Computed values

r2SCAN+rVV10 gives monoclinic (P21/c) ZrO2 with La on 12.5% of the cation sites and compensating vacancies on 3.12% of the O sites (clamped to the polar phase's (001) plane at +2% biaxial strain, in its own lowest orientation, one quasi-random Zr28La4O62 cell) a mean interatomic distance from La to its bonded neighbors of 2.398 Å.